First-principles data

Sr5Cu2O8 (I4/mmm) / r2SCAN+U / E_f -2.30 eV/atom
SmNiSi3 (Cmmm), (010) surface plane / DFT-r2SCAN (remark: on the Ni side of (010), C next to Ni, H to Ni and Si) / r2SCAN dissociative adsorption energy of CH4 (adjacent fragments) 0.97 eV
PrLuO3 (Pnma) / DFT-r2SCAN / ρ_calc 8.37 g cm⁻³ / formation energy with respect to competing phases -2 meV atom⁻¹
Pb3GeTe4 (P4/mmm), (210) surface plane / r2SCAN+rVV10 (remark: perhaps lowered by a distortion) / surface energy 0.33 J m-2
Rb2Tl2V2O7 (P-3m1), (01-11) surface plane, on: anion / r2SCAN+U / H adsorption energy at an anion site 0.16 eV
tetragonal lead monoxide / optB86b-vdW / surface energy weighted by Wulff facet area fractions 0.33 J m-2 / relative area of the most exposed facet family in the Wulff construction 58 % / equilibrium morphology flatness 2.69 / elongation of the Wulff polyhedron 1 / sphericity (Wulff construction) 0.75 / energy of formation of a 5 nm nanocrystal -1.124 eV/atom
Zr3Si2 (P4/mbm) / DFT-r2SCAN / mean atomic volume 18.7 A^3/atom
Ba4Cu2Sc2O9 (Pmmm), (001) surface plane / DFT-r2SCAN / E_vac − EF 5.22 eV